Calculated properties

rhombohedral InO₃Sb (R3m) by r2SCAN meta-GGA -> nearest neighbours (Sb–O) 2.00 Å, nearest neighbours (In–O) 2.09 Å
cubic strontium manganese tin oxide (Sr₂MnSnO₆) (Fm3̄m) by r2SCAN+U -> nearest neighbours (Mn–O) 1.90 Å, nearest neighbours (Sn–O) 2.03 Å, nearest neighbours (Sr–O) 2.78 Å
orthorhombic Mg₂Au₄Al₃ intermetallic (Cmce) by r2SCAN meta-GGA -> nearest neighbours (Au–Al) 2.53 Å, nearest neighbours (Mg–Au) 2.84 Å
AuTcBr6 (C2/m) by r2SCAN+rVV10 -> nearest neighbours (Tc–Br) 2.47 Å, nearest neighbours (Au–Br) 2.59 Å
orthorhombic potassium protactinium telluride (K₂Pa₂Te₅) (Cmce) by r2SCAN+rVV10 -> nearest neighbours (Pa–Te) 3.13 Å, nearest neighbours (K–Te) 3.46 Å
orthorhombic Y₂Ir₂Cu intermetallic (Immm) by r2SCAN meta-GGA -> nearest neighbours (Ir–Cu) 2.60 Å, nearest neighbours (Y–Ir) 2.86 Å
monoclinic LaMg₃Cu intermetallic (P2₁/m) by r2SCAN meta-GGA -> nearest neighbours (Mg–Cu) 2.71 Å, nearest neighbours (La–Cu) 3.04 Å
trigonal SrYAu₂Ga₂ intermetallic (P3̄m1) by r2SCAN meta-GGA -> nearest neighbours (Au–Ga) 2.64 Å, nearest neighbours (Y–Au) 3.06 Å, nearest neighbours (Sr–Ga) 3.45 Å
hexagonal ScNb₂Zn₆ intermetallic (P6/mmm) by r2SCAN meta-GGA -> nearest neighbours (Zn–Zn) 2.42 Å, nearest neighbours (Nb–Zn) 2.87 Å, nearest neighbours (Sc–Zn) 2.90 Å
monoclinic potassium lithium vanadium fluoride (KLiVF₆) (C2) by r2SCAN+U -> nearest neighbours (V–F) 1.84 Å, nearest neighbours (Li–F) 1.98 Å, nearest neighbours (K–F) 2.64 Å
monoclinic Mg₈InGa₂ intermetallic (C2/m) by r2SCAN meta-GGA -> nearest neighbours (Mg–Ga) 2.75 Å, nearest neighbours (Mg–In) 2.98 Å
orthorhombic Ni₅Al₂ intermetallic (Cccm) by r2SCAN meta-GGA -> nearest neighbours (Ni–Ni) 2.41 Å, nearest neighbours (Ni–Al) 2.43 Å